crystal & symmetry & method & result \\
\hline
W$_{2}$Fe$_{3}$Co & P6$_{3}$/mmc & r2SCAN meta-GGA & μ_W 0.08 μB; μ_Fe 2.59 μB; μ_Co 1.81 μB \\
Ba$_{2}$RuN$_{3}$ & Cmce & r2SCAN meta-GGA & μ_Ru 0.29 μB \\
NaBiVCl$_{6}$ & P-31c & r2SCAN+U+rVV10 & μ_V 2.50 μB \\
Y$_{2}$TiRuSi$_{2}$ & P-4m2 & r2SCAN meta-GGA & μ_Y 0.15 μB; μ_Ti 0.11 μB; μ_Ru -0.18 μB \\
CeSI & Pbca & r2SCAN+rVV10 & μ_Ce 0.99 μB \\
K$_{3}$Na$_{3}$PuI$_{8}$ & R-3m & r2SCAN+U & μ_Pu 5.70 μB \\
Ba5Ag2Zn & I4/mcm & r2SCAN meta-GGA & μ_Zn 0.26 μB \\
SrEu(OH)$_{2}$I$_{2}$ & Cm & r2SCAN meta-GGA & μ_Eu 6.74 μB \\
CoPd$_{8}$Zn$_{2}$ & C2/m & r2SCAN meta-GGA & μ_Co 2.33 μB \\
La3MnS6 & Cmc21 & r2SCAN+rVV10 & μ_Mn 3.54 μB \\
EuAl$_{2}$Si$_{2}$ & P-3m1 & r2SCAN meta-GGA & μ_Eu 6.76 μB; μ_Si -0.03 μB \\
SrCa$_{7}$Mn$_{7}$TiO$_{22}$ & Cm & r2SCAN+U & μ_Ti 0.04 μB \\
Fr$_{2}$PuO$_{2}$Br$_{4}$ & P2$_{1}$/c & r2SCAN+U & μ_Pu 1.66 μB; μ_O -0.11 μB \\
La$_{2}$Rh$_{6}$P & Fm-3m & r2SCAN meta-GGA & μ_Rh 0.14 μB \\
Nb$_{2}$Ni$_{3}$Al & P6$_{3}$/mmc & r2SCAN meta-GGA & μ_Nb 0.55 μB; μ_Ni 0.40 μB \\
Li$_{4}$Y$_{3}$NpTe$_{8}$ & R-3m & r2SCAN+rVV10 & μ_Np 3.80 μB \\
Co3Ni2Rh & Fddd & r2SCAN meta-GGA & μ_Ni 0.79 μB; μ_Rh 0.83 μB \\
Ba$_{8}$Ni$_{2}$Ag & C2/m & r2SCAN meta-GGA & μ_Ni 0.04 μB \\
V$_{3}$FeCo$_{4}$ & Amm2 & r2SCAN meta-GGA & μ_Fe -1.73 μB \\
MnPd$_{2}$Au & P4/mmm & r2SCAN meta-GGA & μ_Mn 4.24 μB; μ_Pd 0.14 μB; μ_Au 0.04 μB \\
Fr$_{2}$NaAmF$_{6}$ & Fm-3m & r2SCAN meta-GGA & μ_Am 5.38 μB \\
Ca$_{3}$LaGe$_{2}$ & Pmc2$_{1}$ & r2SCAN meta-GGA & μ_La 0.23 μB \\
FePd$_{6}$ & C2/m & r2SCAN meta-GGA & μ_Fe 3.59 μB \\
NiMn$_{2}$S$_{4}$ & C2/m & r2SCAN meta-GGA & μ_Ni -1.17 μB; μ_Mn 3.63 μB \\